Simulation summary

crystal, method, calculated band-gap energy [eV], measured
ReO3-type AlF3, HSE06@PBE, 10.1, AlF3 (R-3c): band gap = 11.0 eV (approximate value)